{"compound": "C on Si's site near the interface of nitrided SiO2 on the polar faces of 4H-SiC", "system": "5.8 Å into the 4H-SiC from interface 1, the Si face, (0001), of 4H-SiC against nitrided SiO2, at a site bonded to 4 C", "method": "HISS", "remark": "one site in one model; the same calculation in HSE06 missed its lab check", "(+1/0) charge transition level above the VBM of 4H-SiC [eV]": 0.23}